Computed values

Formula; Case; Functional; Remark; Base-10 logarithm of the TiN(100)-to-SiO₂ uptake rate ratio at 150 °C
bare TiN(100) versus amorphous SiO2 with 4.1 OH per nm²; "initial uptake of tricarbonyl(trimethylenemethane)ruthenium after the inhibitor pyridine (100 Pa; a layer with a one-molecule gap in each cell wherever it stays), precursor at 10 Pa"; transition-state theory on rev-vdW-DF2//r2SCAN+rVV10 (no better than guessing on published processes); "this method missed its lab check on sticking probabilities; first steps on ideal surfaces, not a film's selectivity; one patch of a glass that a learned potential made; the reference surface relaxed to a lower form; the slab has a lower form; this approach missed its lab check on selectivity; uptake on TiN(100) may be too low"; -16.5